Crystal, Symmetry, System, experiment, Theory, Remark, Result
Nb3Ta4C7, R3m, -, -, PET-OMat-S (machine-learned potential), -, formation enthalpy -0.59 eV atom⁻¹
ordered Mg0.5Hg0.5O, P3m1, -, -, PBEsol, -, lowest zone-center optical phonon frequency (negative if imaginary) 34.84 cm⁻¹
half-Heusler SnPtTi, -, "+3% biaxial strain parallel to (001), zero out-of-plane strain", -, PBEsol, without LO-TO splitting, highest phonon wavenumber at q = 0 (without LO–TO splitting) 201 cm⁻¹
kesterite SnNiCu2Se4, -, +1.5% (110) biaxial strain, -, PBE, -, density of states within about 0.2 eV of the Fermi energy 0.720 states/eV per atom
KBaH3, Pm-3m, -, -, SevenNet-0 (machine-learned potential), without LO-TO splitting, highest phonon wavenumber at q = 0 (without LO–TO splitting) 1066 cm⁻¹
Ga6PAs2Sb3, Pm, -, -, vdW-DF-cx, doubtful: it includes the strain energy of another functional's geometry, formation enthalpy -0.20 eV atom⁻¹
3C-SiC, -, +2.25% (110) biaxial strain, "unstrained SiC (3C, F-43m): band gap 2.39 eV", GW (G0W0 from PBE), -, theoretical band-gap energy 1.95 eV
L10 PdFe, -, -, -, SCAN, doubtful: it includes the strain energy of another functional's geometry, energy relative to the CuPt-type phase -116.0 meV per atom